Computed values

crystal	space group	case	functional	result
Pb₂Sn₂S₃Te	P1̄	neutral sulfur on the lead site, 32 atoms per supercell	HSE12s	computed largest spacing between adjacent energy levels near the Fermi level 0.594 eV; computed gap between the highest occupied and lowest unoccupied levels 0.594 eV
Hf₂Zr₂S₅Te₃	-	chlorine substitutional on sulfur (site 3 of 5) in a sheet, substituted fraction x = 1/15	r²SCAN	workfunction 4.96 eV
Sc₄CoCu₃	P4/mmm	-	r²SCAN+rVV10	density of states within about 0.4 eV of the Fermi energy 0.646 states/eV per atom; spin polarisation in the vicinity of the Fermi level 3.69 %; maximum spin magnetic moment on a single atom 1.278 μ_B
famatinite-type Cu₃SbSe₄	-	bismuth substitutional on copper (site 2 of 2), substituted fraction x = 1/24	GGA-PBEsol	density of states within about 0.4 eV of the Fermi energy 0.406 states/eV per atom